1. cubic yttrium oxide, complex formed by F replacing O and N replacing O, charge 0, C1 symmetry, local vibrational mode: the only one: PBEsol at r2SCAN's lattice (remark: its lab check passed, but had no case like this; may lie within the host's longitudinal optical band) wave number within the harmonic approximation 629 cm^-1
2. gas-phase reaction CH2CHCHCCCH2 → CH2CCHCCCH2 + H: RPBE//PBE0-D3(BJ) (remark: not checked against measurements) 298 K enthalpy of reaction 356.8 kJ mol⁻¹
3. Rh(CH2CHCH2)3 + SiHCl3 → Rh(CH2CHCH2)2(SiCl3) + CH3CHCH2 (silylation, gas phase): ωB97M-V//ωB97X-D3(BJ) (remark: not checked against measurements) H(products) − H(reactants) at 298 K -88.5 kJ mol⁻¹, ΔG of reaction at 100 °C and 1 bar -92.4 kJ mol⁻¹, ΔG of reaction at 200 °C and 1 bar -92.9 kJ mol⁻¹, ΔG of reaction at 300 °C and 1 bar -93.2 kJ mol⁻¹, ΔG of reaction at 400 °C and 1 bar -93.4 kJ mol⁻¹
4. beta-silicon carbide, diffusion of the O_C-V_C complex, path: the lowest for long-range travel, charge +2: DFT (r2SCAN) (remark: a rival form or path lies close; not checked against measurements) activation volume for migration (positive when the barrier increases with pressure) 4.8 Å^3, dE_m/dε for in-plane biaxial strain, (001) plane (ε > 0 in tension, min. over orientations) -204 meV/%, strain derivative of the migration barrier for biaxial strain in the (001) plane (tensile positive), maximum over orientations -20 meV/%, minimum strain derivative of the migration barrier over orientations, uniaxial stress along [110] (tensile strain positive) -165 meV/%, (∂E_m/∂ε)_max over orientations, uniaxial stress along [110], tension positive 130 meV/%
5. slab model of the antipolar orthorhombic Pbca HfO2 (100) surface (free-standing, 5 cation layers), hkl relative to a 10.0 Å × 5.2 Å × 5.0 Å cell, unpassivated: r2SCAN+rVV10 (remark: not checked against measurements) layer-resolved ECoN, cation layer 1 from the higher-E_vac surface 5.4, layer-resolved ECoN, cation layer 2 from the higher-E_vac surface 6.8, layer-resolved ECoN, cation layer 3 from the higher-E_vac surface 6.9, layer-resolved ECoN, cation layer 4 from the higher-E_vac surface 6.9, layer-resolved ECoN, cation layer 5 from the higher-E_vac surface 4.9
6. isolated system of one neutral cobalt atom and one neutral rhenium atom, different orbitals for different spins, lowest state found: scalar-relativistic r2SCAN S² expectation value at an internuclear distance of 1.3 Å 2.01, S² expectation value at an internuclear distance of 1.4 Å 2.01, S² expectation value at an internuclear distance of 1.5 Å 6.04, S² expectation value at an internuclear distance of 1.6 Å 6.04, S² expectation value at an internuclear distance of 1.8 Å 6.04, S² expectation value at an internuclear distance of 2 Å 12.07
7. pristine (010) facet of Pnma NiSi (smallest lattice constant b), F atom (in C4F5; bonded to C; F-C 1.40 Å) of reacted hexafluorobutadiene (split into C4F5 (on Ni and Si) and F (on Si)), θ = 0.89 nm⁻²: r2SCAN ΔSCF on r2SCAN+rVV10 geometries (remark: not checked against measurements; the thin slab distorts; the surface is metastable, as it has a lower form; other products may be lower) F 1s BE shift (adsorbate-free surface's work function added, ref. C-bound F in C4F6 gas, 1.35 Å from its non-H neighbor) -4.02 eV, initial-state part of the F 1s shift (relative to F bonded to C in gaseous C4F6, 1.35 Å from its heavy neighbour, after adding the adsorbate-free surface's work function) -1.46 eV, final-state (screening) part of the F 1s shift (relative to F bonded to C in gaseous C4F6, 1.35 Å from its heavy neighbour, after adding the adsorbate-free surface's work function) -2.56 eV
8. the reaction H2O2* → 2 OH* on Ni(111): harmonic transition-state theory on r2SCAN+rVV10//rev-vdW-DF2 (remark: the same calculation in rev-vdW-DF2 missed its lab check on barriers; the saddle is mainly another motion than the bond's breaking) 200 °C forward rate constant, log10(k/s⁻¹) 12.4, 300 °C forward rate constant, log10(k/s⁻¹) 12.5, 400 °C forward rate constant, log10(k/s⁻¹) 12.6, log10 k_b (s⁻¹ per site, unit coverages) at 300 °C -24.1, base-10 logarithm of the reactive sticking coefficient at 300 °C 0.0
9. tBuOH adsorbed on bare Rh(111), molecularly adsorbed at 1.01 per nm²: r2SCAN+rVV10 surface deformation energy 0.04 eV, ΔE_def of the adsorbate 0.05 eV, adsorbate-slab interaction energy, excluding deformation energies -1.14 eV, E_ads,nl (nonlocal dispersion part of the adsorption energy) -0.46 eV
10. titanium monosilicide (TiSi) in No. 62, B diffusing interstitially: RPBE on rescaled r2SCAN geometries (remark: not checked against measurements) diffusion barrier along [010] without ZPE correction 1.67 eV, diffusion barrier along [010] with r2SCAN zero-point correction 1.65 eV
11. amorphous 5:1:3 indium-gallium-zinc oxide, In atom (bonded to 6 O at 2.13 to 2.27 Å) (the higher in coupling of 2 such), quenched structure 2, no defects: HSE06 on r2SCAN geometries (remark: such values missed their lab check, which had only other elements; a learned potential made the glass) ¹¹⁵In NMR quadrupolar coupling parameter C_Q 131 MHz
12. aqueous cleavage of the Si-O bond of Si(CH3)3-OSi(OH)3 (a cluster model of a silylated oxide or low-k film) by HF, 3 additional explicit H₂O, etchant at 1 mol L⁻¹, associative reaction path: LC-ωPBE-D3(BJ)/SMD//B3LYP-D4 (remark: this method missed its lab check; the change with temperature is unreliable) log10 of the reaction rate per bond in 1/s from the Eyring equation at 80 °C with 1 M etchant -6.5
13. Y adatom on a freestanding 2H-MoS2 monolayer: rev-vdW-DF2 (remark: such values missed their lab check) (2+/+) charge transition level above the VBM 0.09 eV, (2+/+) charge transition level below the CBM 1.64 eV, Fermi-level position of the +2/+1 charge-state transition, with the vacuum level as zero -6.07 eV
14. the gas-phase oxidative addition RhCl3 + HCl → RhHCl4: CCSD(T)//ωB97X-D3(BJ) (remark: the same calculation in ωB97M-V missed its lab check on activation energies; a ground state's spin is unsure; its basis overbinds saddles with such heavy atoms, so the barrier is probably too low) activation enthalpy at 298 K relative to the separated reactants on the triplet surface 98.1 kJ mol⁻¹
15. Ir(cyclo[C(CHCH3)CHCHCHCH])(chd) adsorbed on Ir(111), chd: 1,3-cyclohexadiene: rev-vdW-DF2 (remark: this method missed its lab check) formation energy w.r.t. Ir(s) + CH4(g) + H2(g) 10.42 eV
16. a single Cu adatom on W(110) with Co in a quarter of its top layer: transition-state theory on RPBE with PBEsol's prefactor (remark: not checked against measurements; the added element's arrangement is assumed) Γ_hop per path in the easiest direction at 25 °C 1.7e+06 s⁻¹, Γ_hop per path in the easiest direction at 100 °C 3e+07 s⁻¹, Γ_hop per path in the easiest direction at 250 °C 7.7e+08 s⁻¹, Γ_hop per path in the easiest direction at 400 °C 4.7e+09 s⁻¹